Relaxed structures from a DFT study of Al on Si's site near the interface of SiO2 on the polar faces of Al0.25Ga0.75N

They can include metastable forms and reference structures, such as a clean host or a free molecule. Learned potentials proposed many of the starting structures, and made any amorphous part.

A periodic cell (Al41Ga118H12N150O146Si65, charge -1), relaxed in HSE06:
532
Lattice="11.0371 11.4701 0 -11.9201 11.4701 0 0.8757 -0.6175 24.9292" pbc="T T T"
N -2.985 7.174 0.498
N -9.176 8.836 0.458
N 2.301 8.833 0.457
N -3.425 18.648 0.483
N -6.855 11.059 0.602
N 4.623 11.061 0.601
N -2.077 4.153 0.7
N 3.293 5.713 0.734
N 0.16 6.441 0.721
N -6.056 7.928 0.703
N 5.42 7.929 0.7
N -2.515 15.627 0.697
N 2.853 17.184 0.733
N -0.279 17.914 0.718
N -5.682 16.361 0.753
N 5.796 16.359 0.757
N -1.106 1.132 0.946
N 1.035 3.391 0.865
N -0.721 9.56 0.854
N -3.693 10.312 0.858
N 7.782 10.316 0.857
N -10.035 11.885 0.883
N 1.443 11.882 0.878
N -1.548 12.601 0.939
N -4.695 13.372 0.88
N 6.783 13.371 0.882
N 0.594 14.861 0.86
N -1.162 21.032 0.855
N -7.785 14.162 0.965
N 3.693 14.16 0.961
Ga -1.185 7.709 1.241
Ga -7.384 9.297 1.226
Ga 4.094 9.297 1.223
Ga -3.892 16.879 1.248
Ga -1.627 19.181 1.235
Ga -3.451 5.405 1.259
Ga 1.921 7.03 1.276
Ga -4.258 8.506 1.316
Ga 7.22 8.505 1.308
Al -10.423 10.064 1.287
Al 1.055 10.062 1.286
Ga -8.171 12.316 1.324
Ga 3.304 12.314 1.323
Ga -0.765 16.168 1.346
Ga 1.479 18.502 1.275
Ga -2.467 2.39 1.419
Ga 2.789 3.97 1.437
Ga -0.325 4.695 1.351
Al 5.019 6.169 1.383
Al -1.99 10.852 1.441
Al 9.487 10.852 1.441
Ga 6.351 11.55 1.359
Ga -5.125 11.551 1.355
Ga -2.907 13.862 1.413
Ga 2.347 15.44 1.434
Al 4.577 17.64 1.385
Al 0.594 1.652 1.469
Al 0.151 13.122 1.463
Ga -6.01 14.64 1.507
Ga 5.467 14.637 1.51
N -3.442 5.451 3.248
N -1.204 7.721 3.219
N -7.369 9.227 3.227
N 4.108 9.228 3.225
N 1.105 9.983 3.204
N -3.883 16.922 3.241
N -1.645 19.192 3.215
N 0.664 21.454 3.205
N 0.629 1.645 3.331
N -0.308 4.691 3.295
N 5.007 6.219 3.283
N 1.973 7.014 3.262
N -4.317 8.483 3.264
N 7.161 8.483 3.259
N -2.032 10.794 3.314
N 9.446 10.794 3.314
N -5.143 11.558 3.306
N 6.334 11.558 3.308
N -8.19 12.325 3.295
N 3.288 12.326 3.294
N 0.188 13.115 3.325
N -0.748 16.162 3.291
N 4.566 17.689 3.285
N 1.533 18.485 3.261
N 2.809 3.999 3.369
N -2.944 13.877 3.355
N 8.534 13.876 3.36
N -6.008 14.677 3.418
N 5.469 14.676 3.421
N 2.368 15.469 3.366
Ga -2.086 4.211 3.931
Al 3.264 5.751 3.913
Ga 0.166 6.483 3.88
Ga -2.963 7.223 3.9
Al -6.053 7.989 3.87
Al 5.426 7.989 3.866
Al 2.386 8.76 3.886
Ga -0.694 9.501 3.864
Ga -3.816 10.275 3.918
Ga 7.662 10.273 3.916
Ga -6.901 11.021 3.922
Ga 4.575 11.02 3.922
Ga -9.966 11.798 3.88
Ga 1.51 11.798 3.878
Ga -1.594 12.594 3.929
Ga 9.885 12.593 3.932
Ga 0.59 14.908 3.948
Ga -2.527 15.683 3.925
Al -5.597 16.448 3.921
Al 5.88 16.447 3.925
Al 2.822 17.221 3.912
Ga -0.275 17.954 3.876
Ga -3.405 18.693 3.895
Al 1.945 20.23 3.887
Ga -1.135 20.971 3.862
Ga 1.032 3.438 3.952
Ga -4.708 13.343 3.97
Ga 6.77 13.343 3.973
Ga -7.795 14.126 3.951
Ga 3.681 14.126 3.951
N 3.236 5.759 5.814
N -6.06 8.028 5.781
N 5.418 8.029 5.778
N 2.407 8.741 5.811
N -0.699 9.513 5.81
N -9.977 11.812 5.825
N 1.5 11.811 5.822
N -5.591 16.446 5.815
N 5.887 16.446 5.819
N 2.795 17.229 5.813
N -0.252 17.925 5.849
N -3.393 18.719 5.846
N 1.967 20.212 5.812
N -1.14 20.985 5.81
N 0.998 3.446 5.881
N -2.034 4.217 5.876
N 0.189 6.454 5.853
N -2.951 7.249 5.851
N -3.852 10.311 5.873
N 7.627 10.31 5.873
N -6.876 11.01 5.886
N 4.601 11.009 5.885
N -1.597 12.584 5.863
N 9.882 12.584 5.866
N -4.725 13.311 5.904
N 6.753 13.311 5.906
N -7.802 14.122 5.888
N 3.675 14.122 5.888
N 0.557 14.916 5.877
N -2.475 15.688 5.87
Al 1.931 6.985 6.422
Al 4.146 9.255 6.449
Ga -2.043 10.782 6.446
Ga 9.436 10.781 6.446
Al 1.49 18.456 6.421
Ga 0.621 1.623 6.473
Ga 2.784 3.961 6.455
Al -0.292 4.699 6.455
Ga -3.396 5.467 6.518
Ga 5.016 6.25 6.499
Ga -1.171 7.747 6.463
Ga -4.3 8.51 6.498
Ga 7.178 8.508 6.495
Al -7.332 9.257 6.452
Ga 1.058 10.034 6.455
Al -5.15 11.559 6.485
Al 6.327 11.557 6.482
Ga -8.217 12.313 6.479
Ga 3.26 12.312 6.478
Ga 0.179 13.095 6.47
Ga -2.934 13.87 6.454
Ga 8.545 13.869 6.456
Ga -6.019 14.66 6.487
Ga 5.458 14.66 6.488
Ga 2.341 15.432 6.456
Al -0.733 16.17 6.451
Ga -3.837 16.936 6.515
Ga 4.573 17.721 6.502
Ga -1.613 19.217 6.457
Ga 0.619 21.505 6.457
N -0.291 4.67 8.337
N 1.933 6.966 8.323
N -0.732 16.141 8.332
N 1.494 18.436 8.321
N 0.656 1.578 8.415
N 2.814 3.922 8.387
N -1.196 7.775 8.408
N -7.295 9.235 8.364
N 4.182 9.233 8.361
N -10.406 10.097 8.421
N 1.07 10.096 8.418
N -2.034 10.768 8.379
N 9.444 10.768 8.381
N -5.154 11.58 8.379
N 6.323 11.578 8.376
N -8.242 12.358 8.43
N 3.235 12.357 8.429
N 0.214 13.051 8.411
N -2.938 13.858 8.37
N 8.541 13.856 8.373
N -6.049 14.702 8.438
N 5.429 14.701 8.439
N 2.372 15.394 8.389
N -1.639 19.245 8.401
N -3.439 5.447 8.468
N -6.414 6.25 8.494
N 5.066 6.248 8.491
N -4.34 8.485 8.46
N 7.138 8.483 8.457
N -3.88 16.917 8.464
Ga 0.123 6.466 8.939
Ga 2.385 8.765 8.915
Al -7.798 14.149 8.937
Al 3.678 14.15 8.935
Ga -0.319 17.937 8.934
Ga 1.946 20.233 8.916
Ga 1.037 3.392 9.033
Ga -2.058 4.167 9.015
Ga 3.281 5.687 9.024
Ga -3.812 10.286 9.002
Ga 7.664 10.283 8.997
Ga -6.912 11.045 9.027
Ga 4.565 11.043 9.02
Al -9.954 11.843 9.05
Al 1.519 11.842 9.043
Ga -1.607 12.572 8.966
Ga 9.874 12.572 8.968
Ga -4.707 13.383 9.02
Ga 6.771 13.38 9.017
Ga 0.593 14.864 9.035
Ga -2.498 15.638 9.014
Ga 2.839 17.159 9.03
Ga -2.96 7.244 9.104
Al 5.427 8.01 9.146
Ga -0.697 9.544 9.083
Al -5.594 16.424 9.134
Al 5.883 16.425 9.134
Ga -3.4 18.711 9.102
Ga -1.137 21.009 9.075
Al -6.051 8.012 9.15
N 2.362 8.692 10.849
N -7.827 14.201 10.769
N 3.65 14.199 10.769
N -2.041 4.105 10.923
N 0.161 6.489 10.862
N -3.772 10.295 10.915
N 7.7 10.293 10.911
N -1.616 12.587 10.86
N 9.864 12.586 10.868
N -2.48 15.577 10.92
N -0.282 17.965 10.852
N 1.924 20.161 10.852
N 0.995 3.309 10.976
N 3.207 5.726 11.001
N -2.939 7.244 11.042
N -6.941 11.026 11.009
N 4.535 11.024 11.006
N -9.916 11.863 11.001
N 1.557 11.861 10.987
N -4.661 13.389 10.966
N 6.818 13.384 10.964
N 0.553 14.784 10.978
N 2.766 17.198 11.011
N -3.379 18.714 11.038
N -6.129 8.082 11.138
N 5.346 8.083 11.132
N -0.645 9.585 11.078
N -5.599 16.404 11.092
N 5.877 16.402 11.092
N -1.086 21.053 11.071
Al 1.882 6.957 11.172
Al 1.436 18.426 11.177
Al 0.553 1.538 11.55
Ga -0.277 4.673 11.519
Ga 9.438 10.831 11.537
Ga -5.117 11.584 11.512
Ga 6.357 11.582 11.513
Ga -8.099 12.48 11.517
Ga 3.364 12.472 11.487
Al 0.108 13.01 11.544
Al -2.888 13.84 11.542
Al 8.586 13.838 11.542
Ga -0.721 16.149 11.528
Ga 2.754 3.895 11.637
Al 3.944 9.337 11.647
Ga -10.295 10.055 11.562
Ga 1.182 10.059 11.58
Ga -2.038 10.843 11.564
Ga -6.094 14.555 11.577
Ga 5.383 14.551 11.569
Ga 2.309 15.364 11.643
Ga -3.314 5.408 11.658
Ga -1.142 7.743 11.736
Ga -4.254 8.549 11.681
Ga 7.223 8.54 11.672
Al -7.529 9.339 11.658
Ga -3.75 16.877 11.668
Ga -1.583 19.206 11.741
Ga 4.976 6.218 11.788
Ga 4.537 17.691 11.796
O -6.864 13.446 13.017
O 4.644 13.45 13.017
O -8.768 9.725 13.111
O 2.667 9.752 13.102
O -0.204 12.386 13.142
O 0.231 0.937 13.16
H 2.802 3.793 13.16
O -2.588 13.594 13.222
O 8.874 13.596 13.231
H 2.382 15.251 13.163
O -0.526 16.672 13.243
O -0.102 5.135 13.256
H -0.936 7.845 13.256
O -4.98 11.399 13.278
O 6.495 11.388 13.28
H -1.382 19.338 13.259
O -2.785 5.25 13.372
O -3.947 8.924 13.446
O 7.53 8.912 13.436
O -3.199 16.728 13.368
O 4.959 6.053 13.606
O 4.556 17.528 13.62
O -2.39 11.041 13.695
O 9.079 11.035 13.714
Si 9.855 12.543 13.941
Si -3.972 10.418 14.029
Si 7.496 10.398 14.029
Si -1.604 12.557 13.95
Si -1.402 5.224 14.188
Si -1.819 16.7 14.202
O 3.222 7.676 14.577
Si 4.774 13.724 14.631
Si -6.722 13.75 14.636
O 2.848 19.162 14.65
Si -8.449 9.273 14.694
Si 2.978 9.258 14.675
O -5.583 14.909 14.751
O 5.96 14.851 14.773
Si 4.116 6.356 14.945
O -7.065 10.036 14.932
O 4.375 10.004 14.922
Si 3.711 17.818 14.962
O -8.216 14.159 15.12
O 3.315 14.181 15.133
O -1.327 3.982 15.214
O 2.994 5.209 15.229
O -1.391 6.528 15.182
O -1.71 15.434 15.171
O 2.576 16.684 15.212
O -1.825 17.999 15.2
O -0.851 1.444 15.473
O 6.911 10.456 15.546
O -6.319 12.485 15.54
O 5.159 12.452 15.535
O -1.258 12.909 15.47
O -4.537 10.493 15.55
O 0.743 14.672 15.59
O 1.145 3.225 15.672
Si 2.684 3.729 15.809
O -9.578 9.547 15.819
O 1.865 9.516 15.818
Si 5.364 10.888 15.846
Si 2.245 15.203 15.787
O -3.725 5.555 15.896
Si -6.083 10.929 15.86
O -4.194 17.075 15.868
Si -0.414 2.935 16.002
Si -0.821 14.408 16.031
Si -4.793 15.529 16.068
Si 6.683 15.514 16.071
O -6.422 6.55 16.334
Si -2.534 6.63 16.302
O 5.004 6.626 16.302
Si -2.991 18.111 16.305
O 8.656 8.258 16.517
O -2.849 8.215 16.556
O -0.987 21.122 16.636
O -0.576 9.603 16.663
O -3.795 14.489 16.696
O 7.696 14.453 16.745
O 5.484 15.707 17.146
O -6.032 15.781 17.102
Si 0.951 9.355 17.169
Si 0.533 20.857 17.16
Si 9.489 9.374 17.348
O 4.891 10.556 17.345
O 2.96 3.753 17.377
Si -2.016 9.344 17.394
O -6.555 10.581 17.354
O 2.516 15.258 17.36
O -0.858 3.026 17.568
Si 5.577 5.802 17.624
O 8.613 10.718 17.628
O -1.154 14.531 17.574
O -2.015 6.119 17.749
O -2.891 10.659 17.703
Si 5.144 17.201 17.666
O -2.504 17.649 17.77
O 1.08 7.897 17.917
O 0.645 19.4 17.906
Si -2.409 2.934 18.079
O -10.045 10.531 18.235
O 1.423 10.499 18.236
Al -2.82 14.44 18.162
O -4.562 6.232 18.502
O 6.869 6.365 18.455
Si 3.146 4.593 18.72
O 4.359 5.658 18.677
Si 2.667 16.058 18.726
O 3.937 17.075 18.719
O -1.991 20.404 18.848
Si -3.051 5.736 18.933
O -1.562 8.839 18.873
Si -6.526 10.985 18.918
Si 4.93 10.986 18.901
O 8.43 13.027 18.872
O 1.823 5.496 18.966
Si -3.433 11.462 19.049
Si 8.03 11.475 18.956
O -2.995 12.96 19.019
O 1.378 16.999 18.971
Si -3.564 17.271 18.954
O -2.897 4.124 19.08
O -7.4 12.343 19.122
O 4.054 12.339 19.112
O 6.458 11.357 19.175
O -3.464 15.713 19.195
Si 1.382 7.017 19.272
O -5.012 11.296 19.254
Si 0.914 18.516 19.268
O 3.442 3.425 19.786
O -7.071 9.701 19.775
O 4.433 9.707 19.787
Si -10.228 11.106 19.753
Si 1.227 11.064 19.756
O 2.933 14.87 19.779
O 2.135 1.176 19.954
O 2.598 7.769 20.024
O 1.665 12.604 19.969
O 2.125 19.258 20.038
Si -8.299 13.319 20.062
Si 3.138 13.299 20.062
Si -1.511 9.777 20.205
Si 9.984 9.859 20.182
O -0.299 10.837 20.185
O 11.19 10.925 20.172
O -0.381 18.338 20.244
O -2.569 6.455 20.293
O 0.105 6.807 20.272
O -2.841 10.641 20.337
O 8.664 10.768 20.269
O -3.09 18.111 20.271
Si -8.24 9.089 20.712
Si 3.255 9.074 20.709
O -9.361 10.25 20.811
O 2.125 10.221 20.803
Si -1.765 18.624 21.026
Si -1.277 7.072 21.056
O -1.363 8.659 21.345
O -1.812 20.221 21.33
O -7.571 13.362 21.502
O 3.898 13.354 21.487
O -6.137 11.214 22.113
O 5.35 11.218 22.102
O 3.633 8.643 22.238
O -7.85 8.655 22.24
O -1.843 17.938 22.535
O -1.387 6.424 22.574
Si -6.672 12.635 22.6
Si 4.799 12.632 22.59
O 5.355 4.197 23.245
O -5.328 8.634 23.185
O 6.135 8.64 23.189
O 4.915 15.672 23.24
O 0.005 4.271 23.308
O 1.557 7.309 23.271
O -0.442 15.763 23.303
O 1.114 18.789 23.272
O -1.271 1.914 23.401
O -2.698 4.091 23.404
O 2.76 4.702 23.363
O -4.078 6.253 23.415
O 7.393 6.258 23.408
O -5.482 13.414 23.384
O -1.712 13.394 23.402
O 5.987 13.415 23.374
O -3.135 15.585 23.412
O 2.32 16.179 23.36
O 1.552 0.877 23.53
Ga -5.454 10.373 23.536
Ga 6.024 10.38 23.536
O 1.108 12.341 23.525
O 4.676 6.612 23.563
O -2.737 8.325 23.575
O 8.726 8.332 23.572
Si 2.706 8.373 23.557
O -1.139 10.345 23.649
O -3.713 10.903 23.605
O 7.768 10.907 23.595
O 4.24 18.085 23.562
Si 2.263 19.852 23.559
Ga 1.197 5.567 23.694
Si -2.52 6.739 23.685
O -9.456 9.868 23.696
O 2.025 9.86 23.69
O 10.342 10.345 23.661
O -7.791 12.14 23.747
O 3.685 12.131 23.738
Ga -4.898 15.189 23.721
Ga 6.576 15.184 23.733
Ga 0.756 17.047 23.688
Si -2.967 18.214 23.664
Si -1.267 3.457 23.813
Si -1.707 14.938 23.808
Ga -0.193 0.589 23.894
Si 4.209 5.077 23.862
Si -5.324 7.233 23.857
Si 6.149 7.235 23.853
Ga -0.64 12.061 23.883
Si 3.768 16.551 23.861
Si -2.61 9.848 24.017
Si 8.867 9.851 24.018
Si 2.283 11.412 24.049
Si -9.193 11.42 24.054
H 1.938 2.754 24.771
H 0.099 9.039 24.764
H -3.857 12.725 24.786
H 7.624 12.723 24.788
H 1.497 14.225 24.766
H -0.341 20.515 24.766
H -6.816 13.58 24.882
H 4.665 13.577 24.878
